Relaxed structures from a DFT study of RhCl3 adsorbed on Si-terminated MnP-type RhSi(011) (axes b < a < c) precovered with 8.2 I per nm²

They can include metastable forms and reference structures, such as a clean host or a free molecule. Learned potentials proposed many of the starting structures, and made any amorphous part.

A slab (Cl3I13Rh49Si48), relaxed in rev-vdW-DF2 with the first 48 atoms held:
113
Lattice="13.2151 0 0 -5.5688 11.9845 0 0 0 25" pbc="T T F"
Si 12.645 1.027 6
Si 5.431 1.414 6
Si 7.949 4.023 6
Si 0.735 4.41 6
Si 3.253 7.019 6
Si 9.255 7.406 6
Si -1.443 10.016 6
Si 4.559 10.403 6
Rh 10.353 0.718 6.726
Rh 1.421 2.201 6.726
Rh 5.657 3.714 6.726
Rh 9.94 5.197 6.726
Rh 0.961 6.71 6.726
Rh 5.244 8.194 6.726
Rh -3.735 9.707 6.726
Rh 0.548 11.19 6.726
Rh 3.475 0.243 6.992
Rh 7.711 1.756 6.992
Rh -1.221 3.239 6.992
Rh 3.015 4.752 6.992
Rh 7.298 6.235 6.992
Rh -1.681 7.748 6.992
Rh 2.602 9.231 6.992
Rh 6.838 10.744 6.992
Si 3.701 2.543 7.718
Si 9.702 2.93 7.718
Si -0.995 5.539 7.718
Si 5.006 5.926 7.718
Si 7.524 8.535 7.718
Si 0.31 8.922 7.718
Si 2.828 11.531 7.718
Si -4.386 11.918 7.718
Si 0.161 2.173 8.795
Si 6.162 2.559 8.795
Si 8.68 5.169 8.795
Si 1.466 5.556 8.795
Si 3.984 8.165 8.795
Si -3.23 8.552 8.795
Si -0.712 11.161 8.795
Si 5.289 11.548 8.795
Rh 6.848 0.35 9.521
Rh 11.084 1.863 9.521
Rh 2.152 3.346 9.521
Rh 6.388 4.859 9.521
Rh -2.544 6.343 9.521
Rh 1.692 7.856 9.521
Rh 5.975 9.339 9.521
Rh -3.004 10.852 9.521
Rh 4.231 1.41 9.804
Rh 8.447 2.933 9.8
Rh -0.457 4.401 9.808
Rh 3.751 5.926 9.792
Rh 8.058 7.4 9.813
Rh -0.948 8.925 9.804
Rh 3.373 10.404 9.758
Rh 7.573 11.923 9.802
Si 9.105 0.727 10.494
Si 1.955 1.08 10.496
Si 4.375 3.734 10.531
Si 10.484 4.063 10.494
Si -0.294 6.716 10.495
Si 5.775 7.054 10.512
Si 8.226 9.72 10.491
Si 1.097 10.059 10.455
Si 5.605 0.389 11.585
Si 11.618 0.761 11.605
Si 0.952 3.383 11.628
Si 6.924 3.752 11.599
Si 9.459 6.364 11.602
Si 2.245 6.734 11.596
Si 4.759 9.349 11.597
Si -2.479 9.762 11.592
Rh 2.43 9.065 12.202
Rh 3.308 0.071 12.343
Rh 7.598 1.515 12.318
Rh -1.38 3.035 12.34
Rh 7.154 6.032 12.338
Rh 6.737 10.518 12.321
Rh 2.933 4.548 12.399
Rh -1.775 7.532 12.359
Rh -0.202 10.103 12.438
Rh 0.684 1.096 12.479
Rh 4.975 2.598 12.514
Rh 9.219 4.077 12.483
Rh 0.262 5.555 12.469
Rh 4.526 7.096 12.511
Rh 8.8 8.588 12.489
Rh 4.076 11.552 12.48
Si 0.484 7.931 13.2
Si 2.733 2.255 13.339
Si 6.591 8.194 13.346
Si 1.856 11.139 13.293
Si 9.79 1.898 13.364
Si 5.12 4.91 13.372
Si -1.954 5.193 13.355
Si -4.299 10.921 13.358
I 6.303 1.827 14.699
I -0.397 2.142 14.681
I 8.098 4.997 14.68
Cl 3.702 7.904 14.652
I -3.066 7.973 14.682
I 5.415 10.91 14.66
I -1.349 10.997 14.66
I 1.463 5.434 14.912
Rh 1.487 8.035 15.23
Cl 1.892 10.526 15.472
I 9.53 1.769 16.013
I 2.812 2.167 15.976
I 4.94 4.93 16.02
I -1.893 5.063 16.019
I 6.713 8.003 15.995
I -4.497 10.974 16.019
Cl -0.312 8.27 16.633

A slab (Cl3I13Rh49Si48), relaxed in rev-vdW-DF2 with the first 48 atoms held:
113
Lattice="13.2151 0 0 -5.5688 11.9845 0 0 0 25" pbc="T T F"
Si 12.645 1.027 6
Si 5.431 1.414 6
Si 7.949 4.023 6
Si 0.735 4.41 6
Si 3.253 7.019 6
Si 9.255 7.406 6
Si -1.443 10.016 6
Si 4.559 10.403 6
Rh 10.353 0.718 6.726
Rh 1.421 2.201 6.726
Rh 5.657 3.714 6.726
Rh 9.94 5.197 6.726
Rh 0.961 6.71 6.726
Rh 5.244 8.194 6.726
Rh -3.735 9.707 6.726
Rh 0.548 11.19 6.726
Rh 3.475 0.243 6.992
Rh 7.711 1.756 6.992
Rh -1.221 3.239 6.992
Rh 3.015 4.752 6.992
Rh 7.298 6.235 6.992
Rh -1.681 7.748 6.992
Rh 2.602 9.231 6.992
Rh 6.838 10.744 6.992
Si 3.701 2.543 7.718
Si 9.702 2.93 7.718
Si -0.995 5.539 7.718
Si 5.006 5.926 7.718
Si 7.524 8.535 7.718
Si 0.31 8.922 7.718
Si 2.828 11.531 7.718
Si -4.386 11.918 7.718
Si 0.161 2.173 8.795
Si 6.162 2.559 8.795
Si 8.68 5.169 8.795
Si 1.466 5.556 8.795
Si 3.984 8.165 8.795
Si -3.23 8.552 8.795
Si -0.712 11.161 8.795
Si 5.289 11.548 8.795
Rh 6.848 0.35 9.521
Rh 11.084 1.863 9.521
Rh 2.152 3.346 9.521
Rh 6.388 4.859 9.521
Rh -2.544 6.343 9.521
Rh 1.692 7.856 9.521
Rh 5.975 9.339 9.521
Rh -3.004 10.852 9.521
Rh 4.234 1.4 9.786
Rh 8.446 2.926 9.791
Rh -0.472 4.397 9.799
Rh 3.753 5.944 9.761
Rh 8.055 7.399 9.797
Rh -0.946 8.919 9.815
Rh 3.366 10.395 9.77
Rh 7.567 11.919 9.793
Si 4.406 3.741 10.444
Si 9.104 0.717 10.491
Si 1.954 1.068 10.469
Si 10.467 4.067 10.503
Si -0.285 6.705 10.539
Si 5.767 7.069 10.501
Si 8.221 9.719 10.49
Si 1.105 10.039 10.493
Si 5.62 0.338 11.581
Si 11.604 0.751 11.596
Si 0.906 3.406 11.61
Si 6.938 3.741 11.574
Si 9.45 6.376 11.604
Si 2.224 6.742 11.621
Si 4.721 9.33 11.605
Si -2.475 9.745 11.6
Rh 2.949 4.501 12.219
Rh 3.297 0.051 12.333
Rh 7.605 1.511 12.316
Rh -1.394 3.052 12.319
Rh 7.14 6.041 12.281
Rh 2.405 9.042 12.286
Rh 6.716 10.511 12.311
Rh 0.67 1.101 12.446
Rh 4.979 2.54 12.402
Rh -1.792 7.532 12.366
Rh 9.2 4.094 12.508
Rh 0.279 5.592 12.545
Rh 4.512 7.076 12.512
Rh 8.768 8.591 12.489
Rh -0.189 10.091 12.483
Rh 4.082 11.564 12.491
Si 2.725 2.26 13.192
Si 5.106 4.846 13.285
Si -1.982 5.205 13.345
Si 9.79 1.906 13.354
Si 0.437 7.921 13.371
Si 6.557 8.177 13.382
Si -4.315 10.932 13.353
Si 1.877 11.147 13.351
I 6.269 1.909 14.645
I -0.483 1.976 14.655
I 7.867 4.984 14.666
I -3.157 7.962 14.691
I 5.341 10.748 14.665
I -1.315 11.046 14.685
Cl 1.15 4.995 14.775
Rh 3.49 4.913 14.999
I 3.457 7.503 14.962
Cl 2.95 2.506 15.366
I 9.526 1.913 16.004
I -1.929 5.007 15.98
I 0.116 7.959 16.022
I 2.026 10.884 15.992
I -4.45 11.167 16.007
I 6.783 7.95 16.051
Cl 5.016 4.754 16.727

A slab (Cl3I13Rh49Si48), relaxed in rev-vdW-DF2 with the first 48 atoms held:
113
Lattice="13.2151 0 0 -5.5688 11.9845 0 0 0 25" pbc="T T F"
Si 12.645 1.027 6
Si 5.431 1.414 6
Si 7.949 4.023 6
Si 0.735 4.41 6
Si 3.253 7.019 6
Si 9.255 7.406 6
Si -1.443 10.016 6
Si 4.559 10.403 6
Rh 10.353 0.718 6.726
Rh 1.421 2.201 6.726
Rh 5.657 3.714 6.726
Rh 9.94 5.197 6.726
Rh 0.961 6.71 6.726
Rh 5.244 8.194 6.726
Rh -3.735 9.707 6.726
Rh 0.548 11.19 6.726
Rh 3.475 0.243 6.992
Rh 7.711 1.756 6.992
Rh -1.221 3.239 6.992
Rh 3.015 4.752 6.992
Rh 7.298 6.235 6.992
Rh -1.681 7.748 6.992
Rh 2.602 9.231 6.992
Rh 6.838 10.744 6.992
Si 3.701 2.543 7.718
Si 9.702 2.93 7.718
Si -0.995 5.539 7.718
Si 5.006 5.926 7.718
Si 7.524 8.535 7.718
Si 0.31 8.922 7.718
Si 2.828 11.531 7.718
Si -4.386 11.918 7.718
Si 0.161 2.173 8.795
Si 6.162 2.559 8.795
Si 8.68 5.169 8.795
Si 1.466 5.556 8.795
Si 3.984 8.165 8.795
Si -3.23 8.552 8.795
Si -0.712 11.161 8.795
Si 5.289 11.548 8.795
Rh 6.848 0.35 9.521
Rh 11.084 1.863 9.521
Rh 2.152 3.346 9.521
Rh 6.388 4.859 9.521
Rh -2.544 6.343 9.521
Rh 1.692 7.856 9.521
Rh 5.975 9.339 9.521
Rh -3.004 10.852 9.521
Rh -0.45 4.411 9.748
Rh 4.226 1.404 9.806
Rh 8.445 2.929 9.809
Rh 3.748 5.927 9.793
Rh 8.06 7.397 9.79
Rh -0.943 8.921 9.795
Rh 3.356 10.391 9.797
Rh 7.572 11.927 9.773
Si 9.116 0.721 10.519
Si 1.931 1.071 10.545
Si 4.396 3.721 10.493
Si 10.498 4.058 10.461
Si -0.282 6.711 10.482
Si 5.784 7.057 10.471
Si 8.223 9.736 10.478
Si 1.079 10.058 10.505
Si 5.634 0.384 11.609
Si 11.647 0.769 11.642
Si 0.902 3.327 11.613
Si 6.918 3.746 11.598
Si 9.448 6.333 11.583
Si 2.215 6.742 11.595
Si 4.747 9.382 11.597
Si -2.45 9.742 11.581
Rh -1.421 3.086 12.207
Rh 3.328 0.045 12.321
Rh 2.903 4.518 12.307
Rh 7.124 6.032 12.334
Rh -1.778 7.504 12.307
Rh 2.441 9.039 12.317
Rh 6.782 10.501 12.292
Rh 7.625 1.539 12.352
Rh 4.496 7.081 12.445
Rh 8.812 8.531 12.421
Rh 4.956 2.591 12.496
Rh 9.199 4.096 12.454
Rh 0.265 5.569 12.478
Rh -0.176 10.091 12.517
Rh 4.116 11.564 12.492
Rh 0.698 1.102 12.564
Si 6.553 8.219 13.197
Si 9.898 1.934 13.322
Si -1.932 5.132 13.34
Si 0.407 7.894 13.349
Si -4.277 10.838 13.328
Si 1.874 11.198 13.339
Si 2.734 2.197 13.405
Si 5.082 4.928 13.351
I -3.081 7.893 14.637
I 3.356 7.976 14.649
Cl 5.141 10.971 14.643
I 6.293 1.959 14.682
I 1.501 4.734 14.651
I 8.115 5.038 14.674
I -1.472 10.985 14.691
Cl -0.198 1.31 14.896
Rh 7.445 10.955 15.147
I 6.858 8.459 15.836
I 9.738 1.911 15.927
I 2.936 1.993 16.022
I -1.768 4.893 15.979
I 4.957 5.151 16.004
I 0.165 7.914 16.006
I 1.999 11.014 15.971
Cl -4.202 10.902 16.826

A slab (Cl3I13Rh49Si48), relaxed in rev-vdW-DF2 with the first 48 atoms held:
113
Lattice="13.2151 0 0 -5.5688 11.9845 0 0 0 25" pbc="T T F"
Si 12.645 1.027 6
Si 5.431 1.414 6
Si 7.949 4.023 6
Si 0.735 4.41 6
Si 3.253 7.019 6
Si 9.255 7.406 6
Si -1.443 10.016 6
Si 4.559 10.403 6
Rh 10.353 0.718 6.726
Rh 1.421 2.201 6.726
Rh 5.657 3.714 6.726
Rh 9.94 5.197 6.726
Rh 0.961 6.71 6.726
Rh 5.244 8.194 6.726
Rh -3.735 9.707 6.726
Rh 0.548 11.19 6.726
Rh 3.475 0.243 6.992
Rh 7.711 1.756 6.992
Rh -1.221 3.239 6.992
Rh 3.015 4.752 6.992
Rh 7.298 6.235 6.992
Rh -1.681 7.748 6.992
Rh 2.602 9.231 6.992
Rh 6.838 10.744 6.992
Si 3.701 2.543 7.718
Si 9.702 2.93 7.718
Si -0.995 5.539 7.718
Si 5.006 5.926 7.718
Si 7.524 8.535 7.718
Si 0.31 8.922 7.718
Si 2.828 11.531 7.718
Si -4.386 11.918 7.718
Si 0.161 2.173 8.795
Si 6.162 2.559 8.795
Si 8.68 5.169 8.795
Si 1.466 5.556 8.795
Si 3.984 8.165 8.795
Si -3.23 8.552 8.795
Si -0.712 11.161 8.795
Si 5.289 11.548 8.795
Rh 6.848 0.35 9.521
Rh 11.084 1.863 9.521
Rh 2.152 3.346 9.521
Rh 6.388 4.859 9.521
Rh -2.544 6.343 9.521
Rh 1.692 7.856 9.521
Rh 5.975 9.339 9.521
Rh -3.004 10.852 9.521
Rh -0.45 4.412 9.744
Rh 4.235 1.418 9.769
Rh 8.447 2.932 9.813
Rh 3.755 5.928 9.804
Rh 8.063 7.394 9.803
Rh -0.937 8.912 9.791
Rh 3.348 10.376 9.76
Rh 7.562 11.919 9.754
Si 9.113 0.707 10.509
Si 1.937 1.088 10.482
Si 4.403 3.716 10.512
Si 10.497 4.063 10.478
Si -0.289 6.709 10.494
Si 5.792 7.064 10.501
Si 8.214 9.728 10.474
Si 1.082 10.06 10.505
Si 5.638 0.399 11.593
Si 0.903 3.33 11.63
Si 6.914 3.772 11.62
Si 9.453 6.335 11.606
Si 2.235 6.744 11.604
Si 4.792 9.4 11.636
Si -2.401 9.716 11.557
Si 11.632 0.782 11.657
Rh 3.327 0.075 12.213
Rh -1.409 3.101 12.21
Rh 7.624 1.549 12.339
Rh 2.898 4.522 12.32
Rh 2.463 9.057 12.303
Rh 6.783 10.545 12.328
Rh 7.134 6.053 12.37
Rh -1.79 7.505 12.359
Rh 8.806 8.547 12.442
Rh 0.707 1.105 12.475
Rh 4.954 2.596 12.525
Rh 9.198 4.088 12.483
Rh 0.264 5.578 12.479
Rh 4.505 7.087 12.461
Rh -0.173 10.102 12.527
Rh 4.092 11.566 12.458
Si -4.11 10.85 13.069
Si 9.947 1.89 13.283
Si 0.429 7.91 13.303
Si 6.572 8.275 13.332
Si 1.85 11.221 13.289
Si 2.705 2.167 13.373
Si 5.077 4.925 13.378
Si -1.924 5.114 13.379
I 6.335 1.897 14.698
I 1.538 4.855 14.671
I 8.105 5.034 14.702
I -3.121 7.951 14.709
I 3.497 8.177 14.654
I -1.427 11.018 14.755
I 7.463 11.764 14.834
Cl 2.019 10.985 15.542
I 10.047 1.449 15.766
I 6.725 8.378 15.932
I 2.648 1.863 15.975
I -1.79 4.854 15.97
I 4.886 4.962 15.985
I 0.28 7.931 16.024
Rh 0.049 10.406 16.773
Cl 5.708 0.475 17.798
Cl -1.692 9.768 18.11

A slab (Cl3I13Rh49Si48), relaxed in rev-vdW-DF2 with the first 48 atoms held:
113
Lattice="13.2151 0 0 -5.5688 11.9845 0 0 0 25" pbc="T T F"
Si 12.645 1.027 6
Si 5.431 1.414 6
Si 7.949 4.023 6
Si 0.735 4.41 6
Si 3.253 7.019 6
Si 9.255 7.406 6
Si -1.443 10.016 6
Si 4.559 10.403 6
Rh 10.353 0.718 6.726
Rh 1.421 2.201 6.726
Rh 5.657 3.714 6.726
Rh 9.94 5.197 6.726
Rh 0.961 6.71 6.726
Rh 5.244 8.194 6.726
Rh -3.735 9.707 6.726
Rh 0.548 11.19 6.726
Rh 3.475 0.243 6.992
Rh 7.711 1.756 6.992
Rh -1.221 3.239 6.992
Rh 3.015 4.752 6.992
Rh 7.298 6.235 6.992
Rh -1.681 7.748 6.992
Rh 2.602 9.231 6.992
Rh 6.838 10.744 6.992
Si 3.701 2.543 7.718
Si 9.702 2.93 7.718
Si -0.995 5.539 7.718
Si 5.006 5.926 7.718
Si 7.524 8.535 7.718
Si 0.31 8.922 7.718
Si 2.828 11.531 7.718
Si -4.386 11.918 7.718
Si 0.161 2.173 8.795
Si 6.162 2.559 8.795
Si 8.68 5.169 8.795
Si 1.466 5.556 8.795
Si 3.984 8.165 8.795
Si -3.23 8.552 8.795
Si -0.712 11.161 8.795
Si 5.289 11.548 8.795
Rh 6.848 0.35 9.521
Rh 11.084 1.863 9.521
Rh 2.152 3.346 9.521
Rh 6.388 4.859 9.521
Rh -2.544 6.343 9.521
Rh 1.692 7.856 9.521
Rh 5.975 9.339 9.521
Rh -3.004 10.852 9.521
Rh 4.242 1.412 9.841
Rh 8.457 2.937 9.755
Rh -0.465 4.389 9.76
Rh 3.731 5.913 9.758
Rh 8.05 7.406 9.754
Rh -0.94 8.93 9.8
Rh 3.379 10.416 9.763
Rh 7.565 11.901 9.755
Si 9.106 0.743 10.492
Si 1.943 1.058 10.523
Si 4.38 3.727 10.524
Si 10.486 4.048 10.507
Si -0.253 6.7 10.51
Si 5.749 7.08 10.452
Si 8.236 9.702 10.521
Si 1.103 10.068 10.478
Si 9.446 6.434 11.538
Si 11.648 0.836 11.621
Si 6.957 3.685 11.551
Si -2.453 9.789 11.613
Si 5.668 0.386 11.665
Si 0.945 3.408 11.66
Si 2.227 6.761 11.671
Si 4.738 9.358 11.652
Rh 7.16 6.113 12.191
Rh 2.421 9.095 12.207
Rh 7.698 1.508 12.29
Rh -1.737 7.573 12.281
Rh 6.777 10.556 12.304
Rh 3.329 0.065 12.387
Rh -1.389 3.111 12.362
Rh 2.97 4.562 12.376
Rh 4.525 7.103 12.427
Rh 4.142 11.553 12.443
Rh 0.694 1.105 12.471
Rh 4.993 2.567 12.54
Rh 9.175 4.145 12.489
Rh 0.27 5.594 12.496
Rh -0.173 10.091 12.483
Rh 8.816 8.598 12.551
Si 5.276 4.901 13.079
Si -2.084 5.355 13.155
Si 2.663 2.279 13.271
Si 0.57 7.905 13.326
Si 6.51 8.25 13.285
Si 1.928 11.195 13.344
Si 9.838 1.986 13.375
Si -4.245 10.894 13.357
I 7.69 5.019 14.626
I 5.691 11.425 14.623
I -2.963 7.58 14.725
I -1.316 10.955 14.711
I -0.531 4.217 14.888
I 3.628 5.541 15.039
I 5.863 2.107 15.065
I 2.26 2.237 15.833
I 0.711 7.623 15.84
I 6.107 8.079 15.791
I 2.132 11.036 15.873
I 9.717 2.28 15.956
I -4.473 10.782 15.97
Rh 4.342 3.571 16.671
Cl 6.221 4.712 17.466
Cl 4.747 1.856 18.193
Cl 2.934 4.736 18.16

A slab (I13Rh48Si48), relaxed in rev-vdW-DF2 with the first 48 atoms held:
109
Lattice="13.2151 0 0 -5.5688 11.9845 0 0 0 25" pbc="T T F"
Si 12.645 1.027 6
Si 5.431 1.414 6
Si 7.949 4.023 6
Si 0.735 4.41 6
Si 3.253 7.019 6
Si 9.255 7.406 6
Si -1.443 10.016 6
Si 4.559 10.403 6
Rh 10.353 0.718 6.726
Rh 1.421 2.201 6.726
Rh 5.657 3.714 6.726
Rh 9.94 5.197 6.726
Rh 0.961 6.71 6.726
Rh 5.244 8.194 6.726
Rh -3.735 9.707 6.726
Rh 0.548 11.19 6.726
Rh 3.475 0.243 6.992
Rh 7.711 1.756 6.992
Rh -1.221 3.239 6.992
Rh 3.015 4.752 6.992
Rh 7.298 6.235 6.992
Rh -1.681 7.748 6.992
Rh 2.602 9.231 6.992
Rh 6.838 10.744 6.992
Si 3.701 2.543 7.718
Si 9.702 2.93 7.718
Si -0.995 5.539 7.718
Si 5.006 5.926 7.718
Si 7.524 8.535 7.718
Si 0.31 8.922 7.718
Si 2.828 11.531 7.718
Si -4.386 11.918 7.718
Si 0.161 2.173 8.795
Si 6.162 2.559 8.795
Si 8.68 5.169 8.795
Si 1.466 5.556 8.795
Si 3.984 8.165 8.795
Si -3.23 8.552 8.795
Si -0.712 11.161 8.795
Si 5.289 11.548 8.795
Rh 6.848 0.35 9.521
Rh 11.084 1.863 9.521
Rh 2.152 3.346 9.521
Rh 6.388 4.859 9.521
Rh -2.544 6.343 9.521
Rh 1.692 7.856 9.521
Rh 5.975 9.339 9.521
Rh -3.004 10.852 9.521
Rh 4.23 1.41 9.806
Rh 8.456 2.947 9.783
Rh -0.455 4.402 9.803
Rh 3.746 5.897 9.757
Rh 8.055 7.405 9.829
Rh -0.947 8.935 9.824
Rh 3.375 10.407 9.763
Rh 7.579 11.926 9.808
Si 9.128 0.73 10.463
Si 1.972 1.065 10.516
Si 4.386 3.727 10.543
Si 10.487 4.07 10.504
Si -0.287 6.728 10.469
Si 5.759 7.042 10.545
Si 8.223 9.722 10.522
Si 1.097 10.053 10.462
Si 5.582 0.401 11.569
Si 11.635 0.771 11.609
Si 0.989 3.373 11.629
Si 6.952 3.807 11.597
Si 9.483 6.397 11.617
Si 2.332 6.789 11.579
Si 4.755 9.351 11.634
Si -2.47 9.777 11.622
Rh 7.641 1.577 12.223
Rh 2.44 9.109 12.243
Rh -1.353 3.045 12.337
Rh 6.732 10.537 12.343
Rh 3.321 0.071 12.405
Rh 2.972 4.598 12.413
Rh 0.281 5.525 12.389
Rh 7.181 6.062 12.38
Rh -1.745 7.549 12.386
Rh 0.707 1.105 12.493
Rh 5 2.602 12.534
Rh 9.261 4.109 12.51
Rh 4.565 7.12 12.54
Rh 8.79 8.603 12.529
Rh -0.173 10.103 12.51
Rh 4.085 11.604 12.503
Si 1.83 11.275 13.039
Si 0.593 7.866 13.072
Si 2.756 2.276 13.35
Si 9.825 1.926 13.361
Si 5.174 4.908 13.359
Si -1.902 5.211 13.359
Si 6.535 8.214 13.408
Si -4.304 10.926 13.389
I 6.42 1.704 14.661
I -0.415 2.106 14.68
I 8.103 4.983 14.714
I 1.726 5.748 14.704
I -3.063 7.952 14.72
I 5.292 10.802 14.692
I -1.278 10.959 14.792
I 9.578 1.835 16.03
I 2.786 2.203 15.965
I 4.917 4.931 15.998
I -1.658 5.158 16.014
I 6.629 7.987 16.045
I -4.526 10.966 16.039
